{"compound": "Co3Pt4Ni2", "space_group": "C2/m", "system": "(100) surface, 7.8 Å film", "method": "DFT-HSE06", "calculated energy gap [eV]": 0.00}
{"compound": "tetragonal CaSc2Pd2", "space_group": "P4/mbm", "system": "(100)-oriented surface, 3.9-Å-thick slab", "method": "HISS", "calculated energy gap [eV]": 0.00}
{"compound": "tetragonal Ni3Ge", "space_group": "I4/mmm", "method": "SCAN+rVV10", "calculated energy gap [eV]": 0.00}
{"compound": "cubic Pu3Ga", "space_group": "Pm-3m", "system": "(111)-oriented surface, 5.1-Å-thick slab", "method": "DFT-r2SCAN", "remark": "not the ground state", "calculated energy gap [eV]": 0.00}
{"compound": "tetragonal RhPt2Ni5", "space_group": "I4/mmm", "method": "HISS", "calculated energy gap [eV]": 0.00}
{"compound": "AlB2", "system": "slab model of the (11-20) surface, ~8 Å thick, outermost Al replaced by Zr", "method": "MS-PBEl", "calculated energy gap [eV]": 0.00}
{"compound": "monoclinic Zn2Cu2Sn3SiP8", "space_group": "C2", "method": "DFT-HSE06", "calculated energy gap [eV]": 0.00}
{"compound": "tetragonal CoPt2Ni", "space_group": "I4/mmm", "method": "DFT-PBEsol", "calculated energy gap [eV]": 0.00}
{"compound": "rhombohedral Ba2NiZn", "space_group": "R3m", "method": "DFT-PBEsol", "calculated energy gap [eV]": 0.00}
{"compound": "V4Ni2P3", "system": "slab model of the (010) surface, thickness ≈ 10 Å, indexed as {10-10} in the underlying hexagonal cell", "method": "HSEsol", "calculated energy gap [eV]": 0.00}
{"compound": "orthorhombic PbCdSnTe3", "space_group": "Imm2", "system": "(100)-oriented surface, 6.6-Å-thick slab", "method": "DFT-HSE06", "calculated energy gap [eV]": 0.00}
{"compound": "monoclinic W2SeTe3", "space_group": "P21/m", "method": "DFT-HSE06", "calculated energy gap [eV]": 1.25}